Computed values

Formula, Space group, Theory, DOS near EF (about ±0.4 eV) [states/eV per atom]
Rh6ScC2S2, Pm, GGA-PBEsol, 0.580